Simulation summary

According to rev-vdW-DF2, TiN(111) with 1 ML O on the next N sites, H on 1/3 of the O, and adsorbed H2O2 (coverage 1.08 per nm², reacted: split into 2 × OH (on Ti), 1 O-O bond opened) (remark: not checked against measurements; an idealized termination; other products may be lower) has a reactive adsorption energy from the gas (negative if exothermic) of -4.51 eV. At the scalar-relativistic ωB97M-V level, an isolated pair of neutral Fe and Br atoms (lowest electronic state found, relative to the separate atoms) (remark: not checked against measurements) shows a two-body interaction energy at 1.2 Å separation of 41.98 eV, a two-body interaction energy at 1.3 Å separation of 25.90 eV, a two-body interaction energy at 1.4 Å separation of 15.50 eV, a two-body interaction energy at 1.5 Å separation of 8.672 eV, a two-body interaction energy at 1.6 Å separation of 4.177 eV and a two-body interaction energy at 1.8 Å separation of -0.639 eV. According to HSE06, the V_{C}–O_{C} pair in C (#227) (charge -2, spin 1, about Cs symmetry, nucleus: C with 4 C at 1.54 to 1.55 Å, 5.14 Å from the atom with the most spin, mean of 2 alike) has a smallest-magnitude principal value of the ¹³C hyperfine tensor of 12.0 MHz, an intermediate-magnitude principal value of the ¹³C hyperfine tensor of 12.1 MHz, an A(¹³C) principal value (largest in magnitude) of 17.3 MHz and a core polarisation term of the ¹³C isotropic HFCC of -1.55 MHz. According to r²SCAN, a Zn atom (bonded to 4 O; 2.57 Å from the defect) at interstitial H (charge -1; as a hydroxyl; nearest metals Zn at 2.5 Å, Zn at 2.6 Å, Zn at 2.6 Å, In at 2.9 Å and In at 2.9 Å) in In-Ga-Zn oxide (amorphous, 5:1:3 metal atomic ratio) (remark: such values missed their lab check; a learned potential made the glass; metals trap two of the electrons, and in HSE06 such forms are almost never as stable as charge +1; includes a lasting rearrangement of the glass) has a ⁶⁷Zn C_Q of -18.7 MHz and a quadrupolar asymmetry of 0.67.